* TaPtS3Se (P3m1), Cl substituting for S (site 2 of 3), 1 in 12: PW91 (remark: doubtful: it includes the strain energy of another functional's geometry) substitution energy E_sub 0.64 eV